Calculated properties

crystal; symmetry; method; remark; result
Li8ZrO6; R-3; DD-r²SCANH with spin-orbit coupling; -; excess of the smallest direct bandgap over the fundamental bandgap at the DD-r2SCANH level 0.26 eV
WOBr2; C2/m; r²SCAN, for the best-conducting or the mean polarisation; -; "photon energy at which the interband ε_2 reaches 1 for the best-conducting or the mean polarization 3.10 eV; lowest plasmon energy for the most conductive or the average polarisation 2.44 eV"
LiAlC; F-43m; r²SCAN with independent particles and HSE06's gap, where absorption reaches 1 per μm; by direct transitions alone, 2.86 eV above the indirect gap; E(α = 1 μm⁻¹) 4.40 eV
Hf1 Sb1 Ti2; Cmcm; r²SCAN; -; volume per atom 18.7 A^3/atom
Bi1 Mn1 Na1; P6_3mc; r²SCAN+rVV10; -; magnetic moment per atom 0.00 μB/atom
Cl9 Cs3 Sc2; R-3c; derived from perturbation theory for the dielectric response (r²SCAN); -; "maximum refractive index n over all polarization directions 1.72; maximum principal value of the scandium Born effective charge tensor 3.39 e"
ordered Cd0.5Zn0.5Se2C2N2; I-4; r²SCAN; -; high-frequency dielectric constant ε_∞ (r2SCAN) 3.41
Cl3 Sc2 Se3 Y1; P-1; r²SCAN+rVV10; -; volume per atom 25.9 A^3/atom